First-principles data

(110) facet of IrAl, Al/Ir-terminated, with adsorbed AlCl, surface cell area 1.02 nm² by rev-vdW-DF2 -> work function (7.8 per nm²) 5.14 eV, mean Bader charge per adsorbate (7.8 per nm²) 1.04 e, work function (8.8 per nm²) 4.92 eV
cobalt aluminide in No. 221, substrate-free layer, 1.8 nm thick, parallel to the (110) plane, 9 monolayers by RPBE on rescaled PBEsol geometries (remark: this method missed its lab check on elements' work functions) -> work function 4.73 eV
gold in No. 225, substrate-free layer, 4.05 nm thick, parallel to the (111) plane, 17 monolayers by PBEsol on rescaled r2SCAN geometries (remark: this method missed its lab check on elements' work functions) -> work function 5.29 eV
Os on Ni(110) in pseudomorphic registry, 3-monolayer film by r2SCAN+rVV10 -> work function 5.40 eV, shortest distance from the first layer to substrate Ni 2.51 Å, Bader charge per atom of the first layer -0.10 e, magnitude of the top layer's Hirshfeld spin moment per atom 0.03 μB, top layer's d-band centre relative to the Fermi level -1.88 eV